Si_{Hf}-H_{i} in HfO2 (hafnium oxide) (space group Pca2_1, no. 29) (charge 0, spin 1/2, about C1 symmetry, nucleus: Hf with 7 O at 2.09 to 2.28 Å, 3.29 Å from the atom with the most spin) was studied in HSE06 (remark: this charge is never the stable one; the electron may be partly the host's own; the isotropic part lacks core polarization), where its A_iso(¹⁷⁷Hf) equals 7.08 MHz and its ¹⁷⁷Hf anisotropic hyperfine parameter b (A∥ = a + 2b) equals 0.62 MHz.